Simulation summary

- BaSrAl8 (Cmmm, no. 65), +1.6% uniaxial deformation along [100]: PBE total energy per atom referenced to zero strain 1.631 meV/atom, uniaxial stress σ (positive in tension) 1.361 GPa